Task: estimate the r2SCAN+rVV10 result for the etch step (*C)3CF + HF(g) → (*C)2CF2 + *CH (HF breaking the C-C back bond) on diamond(111) fully capped with F (one F per top C, 1.0 ML) (supercell cross-section 0.88 nm²).
Answer: length of the new carbon–fluorine bond in the reaction product 1.32 Å and length of the new carbon–hydrogen bond in the reaction product 1.03 Å